Simulation summary

Q: What does PBEsol give for La₄P₃Sb [Cmmm, #65] (in the Y₄P₃Sb lattice)?
A: The average distance from each atom to its closest neighbor is 2.826 angstrom and the avg. NN distance at the La site (6 neighbors) is 2.868 angstrom.

Task: estimate the PBEsol result for Al₃As₄In₄Sb₃ [R3m, #160] (in the In₄Ga₃Sb₃As₄ lattice).
Answer: average distance from each atom to its closest neighbor 2.593 angstrom and avg. NN distance at the Al site (4 neighbors) 2.579 angstrom

Task: estimate the r2SCAN result for Ca₂GaIrRuSi [Pmm2, #25] (shear strain of +4.5% between the [010] and [100] directions).
Answer: average distance from each atom to its closest neighbor 2.621 angstrom, minimum first-shell distance around Ca 2.987 angstrom and largest Ca–ligand distance in the first coordination shell 3.536 angstrom

Q: What does r2SCAN give for ClO₂Rb [Cmcm, #63] ((001) biaxial strain, ε_∥ = +1%, ε_⊥ = 0)?
A: The average distance from each atom to its closest neighbor is 1.923 angstrom, the minimum first-shell distance around O is 1.574 angstrom and the largest O–ligand distance in the first coordination shell is 1.574 angstrom.

Task: estimate the r2SCAN result for Ga₃NO₃ [R3̄m, #166] (in the Al₃NO₃ lattice).
Answer: average distance from each atom to its closest neighbor 1.840 angstrom and avg. 1NN shell distance (Ga site) 1.914 angstrom

Task: estimate the r2SCAN result for Ba2MgCd3Ge4 [C222] (+1% biaxial strain in the (001) plane, other dimensions held).
Answer: average distance from each atom to its closest neighbor 2.881 angstrom, minimum first-shell distance around Mg 2.784 angstrom and largest Mg–ligand distance in the first coordination shell 2.784 angstrom

Q: What does HSE06 give for BiInO₃ [Pna2₁, #33] ((010) biaxial strain, ε_∥ = +1.5%, ε_⊥ = 0)?
A: The average distance from each atom to its closest neighbor is 2.145 angstrom and the minimum first-shell distance around Bi is 2.132 angstrom.

Q: What does HSE06 give for RbZnSb [P63/mmc] (on the lattice of KZnSb)?
A: The average distance from each atom to its closest neighbor is 2.997 angstrom and the avg. NN distance at the Rb site (12 neighbors) is 3.741 angstrom.